{"formula": "Bi1 Hf2 K1 O6", "sg": "Amm2, No. 38", "case": "(001) biaxial strain, ε_∥ = +4.5%, ε_⊥ = 0", "xc": "HSE06@PBE", "theoretical bandgap energy [eV]": 4.68}
{"formula": "Au2 In1 Pd1 Sn4", "sg": "P2/m, No. 10", "case": "+0.75% isotropic strain within the (001) plane", "xc": "r²SCAN", "theoretical bandgap energy [eV]": 0.00}
{"formula": "ZrSnS4", "case": "sheet", "xc": "DFT-LDA", "remark": "doubtful: the gap is so narrow that the bands may be crossed or inverted", "theoretical bandgap energy [eV]": 0.14}
{"formula": "4H-silicon carbide", "sg": "P6_3mc, No. 186", "case": "starting from P63mc structure 1", "lab value": "band gap 3.26 eV (4H, 300 K)", "xc": "GGA-PBE", "theoretical bandgap energy [eV]": 2.22}
{"formula": "Ca1 H4 Mg1", "sg": "P2_1/m, No. 11", "case": "-0.75% isotropic strain within the (010) plane", "xc": "HSE06@PBE", "theoretical bandgap energy [eV]": 3.36}
{"formula": "I1 Mg1 Sc1 Se2", "sg": "I-4m2, No. 119", "case": "+2.25% [001]/[100] shear strain", "xc": "HSE", "theoretical bandgap energy [eV]": 2.68}
{"formula": "Cu2CoSnS4 (copper cobalt tin sulfide)", "sg": "Fmm2, No. 42", "case": "+2% [001] uniaxial strain", "xc": "GGA-PBEsol", "theoretical bandgap energy [eV]": 0.00}
{"formula": "CuAu-ordered Ga0.5Al0.5N", "xc": "revTPSS", "theoretical bandgap energy [eV]": 2.75}
{"formula": "Al1 Fe1 Pt1 Rh1", "sg": "Pmmm, No. 47", "xc": "r²SCAN+rVV10", "theoretical bandgap energy [eV]": 0.00}
{"formula": "Ba2 O6 Sn1 Ti1", "sg": "Pmm2, No. 25", "xc": "GGA-PBEsol", "theoretical bandgap energy [eV]": 2.02}
{"formula": "BaCaF2Cl2", "sg": "R-3m", "case": "at 2 GPa", "xc": "HSE06@PBE", "theoretical bandgap energy [eV]": 5.33}
{"formula": "ordered Sn0.25Ge0.25Si0.5O2", "sg": "Imm2, No. 44", "xc": "AM05", "theoretical bandgap energy [eV]": 2.54}